Co3Pd5 [P4/mmm] by r²SCAN => colour CIELAB (L*) 85, colour CIELAB (a*) 0.00, colour CIELAB (b*) 4, colour CIELAB (C*) 4
ZnC [P3̄m1, No. 164] by HSE => calculated band gap 0.00 eV
KCuZrS₃ [Cmcm, No. 63] by r²SCAN => bulk over shear modulus 1.58, longitudinal sound speed 4.66 km/s, transverse sound speed 2.73 km/s, mean sound speed 3.02 km/s, Debye temperature 323 K, minimum lattice thermal conductivity 0.72 W/(m K)
CaSc₂Zn₆ [P6/mmm, No. 191] by r²SCAN => energy of formation -0.34 eV per atom